compound, symmetry, case, functional, result, measured
Ca2NiN2, "C2/m, No. 12", under uniaxial strain of -1% in the [010] direction, r²SCAN+rVV10, average DOS within approximately ±0.2 eV of the Fermi level 0.261 states/eV per atom; ΔE vs. the undeformed cell 0.890 meV/atom; uniaxial stress σ (positive in tension) -1.925 GPa, -
MnCo2Sn, "Fm-3m, No. 225", +1.5% biaxial strain parallel to (111), PBEsol+SOC, average DOS within approximately ±0.2 eV of the Fermi level 0.331 states/eV per atom; max. atomic spin moment ms 3.158 μB; largest absolute orbital contribution to an atom's magnetic moment 0.035 μB, "unstrained MnCo2Sn (L2_1, Fm-3m): ordered moment = 4 μB (for Mn)"
Na2LiNiH6, "Fm-3m, No. 225", at a pressure of 3 GPa, r2SCAN, average DOS within approximately ±0.2 eV of the Fermi level 0.251 states/eV per atom, -
Hf2Ti2BiSb, I4mm, -, TPSS, average DOS within approximately ±0.2 eV of the Fermi level 0.631 states/eV per atom, -
Ca3Ag2Ga, "P4/mmm, No. 123", "+2% equibiaxial strain in (100), other strain components zero", LDA, average DOS within approximately ±0.2 eV of the Fermi level 0.621 states/eV per atom, -
HfZr2N, "Immm, No. 71", +1.5% biaxial strain parallel to (001), LDA, average DOS within approximately ±0.2 eV of the Fermi level 0.594 states/eV per atom; mean magnitude of the group velocity on the Fermi surface 3.553 10⁵ m/s, -
LiCoN, "Pmn21, No. 31", -, PBEsol, average DOS within approximately ±0.2 eV of the Fermi level 0.493 states/eV per atom, -
BeCu2PbTe4, "I-4, No. 82", -, PBEsol, average DOS within approximately ±0.2 eV of the Fermi level 0.314 states/eV per atom, -